Simulation summary

Formula  System  Theory  Remark  Result
alpha-gallium(III) nitride  Ga-site Ge adjacent to a N interstitial (Ge$_{Ga}$–N$_{i}$), spin state with total moment 2 μB for defect charge +2 and 1 μB for defect charge +1  HSE06 + one-dimensional multiphonon theory  the pair isn't bound at some charges; the carrier changes its orbital on the way; such values missed their lab check badly, and real capture can be far faster  hole capture cross-section σ$_{p}$ at 300 K via direct multiphonon emission, defect charge q = +1 before capture 1.8e-19 cm²; hole capture cross-section σ$_{p}$ at 150 K via direct multiphonon emission, defect charge q = +1 before capture 2.8e-20 cm²; hole capture cross-section σ$_{p}$ at 450 K via direct multiphonon emission, defect charge q = +1 before capture 4.7e-19 cm²; hole capture coefficient C$_{p}$ at 300 K by direct multiphonon capture, initial charge state +1 1.8e-12 cm³/s; apparent activation energy E$_{σ}$ for hole capture at charge +1, from the cross-section near 300 K 0.06 eV
gaseous SO2Br  name: bromodioxosulfur  binary-encounter-Bethe (BEB) theory on Hartree-Fock orbitals with an ωB97M-V threshold  this method missed its lab check  maximum total electron-impact ionization cross section 8.31 Å²
β-Si$_{3}$N$_{4}$(0001) covered with NH$_{2}$ (6.0 nm⁻²) and NH (6.0 nm⁻²)  band of the bend of NH bonded to two Si (mixed with the antisymmetric Si-N stretch of NH bonded to two Si; the lower in wavenumber of 2 such; one mode per cell) at the reacting site after the step Ru(chd)(CO)3 → Ru(chd)(CO)2* + CO (chd = 1,3-cyclohexadiene), 1.5 nm² supercell  r²SCAN+rVV10  the product may have lower forms  relative contribution of the named vibration to the band 69 %
the gas-phase ion-pair formation e⁻ + CoCp(CO)(NCMe) → CoCp(CO)⁻ + MeCN⁺ + e⁻  NCMe: acetonitrile  r²SCAN-D4//ωB97X-D3(BJ)  not checked against measurements; the double hybrid and the other functionals disagree; a ground state's spin is unsure  thermochemical reaction threshold ΔE(0 K) 11.51 eV
reaction NiCp(NO)(g) + 12/5 SiH2Cl2(g) → NiSi(s) + 4/5 CpH(g) + 7/5 SiCl2(g) + CO(g) + 2 HCl(g) + NH3(g)  -  rev-vdW-DF2  this method missed its lab check, putting depositions too far uphill  ΔE$_{elec}$ of reaction 0.69 eV; Gibbs free energy change at 200 °C for gaseous reactants and products each at 1 bar -1.24 eV; Gibbs free energy change at 300 °C for gaseous reactants and products each at 1 bar -1.64 eV; Gibbs free energy change at 400 °C for gaseous reactants and products each at 1 bar -2.05 eV
alpha-AlF$_{3}$ (01$\bar{1}$2), 6-fold coordinated site  reaction Al(hfac)* + 2 F* → Al vacancy + AlF2(hfac)(g) at a top Al atom (originally bonded to 6 F), surface unit cell of 1.92 nm²  rev-vdW-DF2//r²SCAN+rVV10  not checked against measurements  energy cost of releasing the etch product from the surface into the gas phase 4.87 eV
bixbyite yttria  Y-site Si adjacent to an O vacancy (Si$_{Y}$–V$_{O}$), charge -1, C1 symmetry, local vibrational mode: the 2nd highest of 2  r2SCAN  its lab check passed, but had no case like this  ²⁸Si→³⁰Si isotope shift of the harmonic frequency for the defect's Si atom -5.0 cm-1
TiO$_{2}$:V (anatase, 4 V in place of Ti plus 1 vacant Ti site per 12 f.u.)  stress-free P1 structure, lowest-energy arrangement identified  PBEsol  not checked against measurements  lowest optical phonon frequency ω(Γ) for the 35-atom cell with no LO-TO correction 66 cm-1; highest Γ-point optical phonon frequency (35-atom cell, without LO-TO splitting) 980 cm-1
InSb (F-43m) with Si on 3.12% of the Sb sites (4.5×10²⁰ cm⁻³)  periodic array of neutral dopants, at the undoped r2SCAN+rVV10 lattice, no spin-orbit coupling  TASK on r²SCAN geometries  not checked against measurements  Fermi energy measured down from the top of the valence band in the dopant-free host with as many holes and a uniform neutralizing background 0.210 eV
Ga on In's site beside a vacancy of Se in free-standing monolayer InSe  -  r²SCAN+rVV10  -  equilibrium charge state at midgap 0.00 e
wurtzite aluminum nitride  N-site C adjacent to Al-site Hf (C$_{N}$–Hf$_{Al}$), charge +1, spin 1/2, about C3v symmetry, nucleus: Al with 4 N at 1.89 Å, 4.26 Å from the atom with the most spin, mean of 6 alike  PBEsol on HSE06 geometries  the isotropic part lacks core polarization  a$_{iso}$(²⁷Al) 0.00 MHz; axial part b of the aluminum-27 hyperfine interaction (A∥ = A$_{iso}$ + 2b) 0.71 MHz
amorphous HfO2 on monolayer WSe2  O atom (bonded to 2 Hf at 1.95 to 1.99 Å with an angle of 108°; 4.0 Å from the defect's centre; 0.8 Å into the amorphous HfO2 from the interface) at a Se vacancy with added 2 H (charge -1; spin moment 1 μB; 2.0 Å into the monolayer WSe2 from the interface) in a stack  HSE06 ΔSCF on HSE06+D3(BJ) geometries  atoms' shifts narrowly missed their lab check; one small model of the interface; the mean of any spin-split line  E$_{B}$ − ⟨E$_{B}$⟩ for O 1s (average taken inside the amorphous HfO$_{2}$ without the defect) -0.69 eV
dissociation of adsorbed AlCl2F into AlCl2* and F* on the Al/Ir-terminated (110) surface of IrAl at a F precoverage of 11.7 nm⁻²  1.02 nm² of surface per periodic cell  RPBE//rev-vdW-DF2  the surface itself rearranges; an adsorbed state may be short-lived; the layer has a lower arrangement that the search missed; the layer rearranges into a higher form than its reference, and a lower one may exist; may include a further rebuilding of the surface; only an estimate, as no saddle converged  forward activation barrier from the adsorbed reactant 1.30 eV
aniline (C6H5NH2) adsorbed on the clean (100) surface of ZrN  molecular adsorption, coverage 0.73 nm⁻²  vdW-DF2  the same calculation in r2SCAN+rVV10 missed its lab check  adsorption energy E$_{ads}$ (negative = exothermic) -1.18 eV
Si dangling bond back-bonded to three O atoms near the SiO$_{2}$/Si(110) interface  4.3 Å into the amorphous SiO2 from interface 2, total charge 0, reaction: Si• + HF → Si-F + H  HSE06  one path at one site in one model; may include a change elsewhere in the stack; not checked against measurements  reaction energy from isolated reactants to isolated products -0.96 eV
a-In–Ga–Zn–O with cation ratio In:Ga:Zn = 2:1:3  O atom (bonded to 2 In and 1 Ga; 2.60 Å from the defect) at an O vacancy holding two H (charge +2; as one H on metal and a hydroxyl; the missing O was bonded to 3 In and 1 Zn; nearest metals In at 2.0 Å, Zn at 2.3 Å, In at 2.4 Å, In at 2.8 Å and Zn at 2.8 Å)  r2SCAN  not checked against measurements; a learned potential made the glass; without the cell's charged background, about 0.2 eV higher per unit of positive charge; with the core hole its sign may differ  initial-state chemical shift of the O 1s binding energy from its mean in the defect-free film 0.10 eV; initial-state O 1s core-level binding energy shift relative to the same atom in the defect-free structure 0.04 eV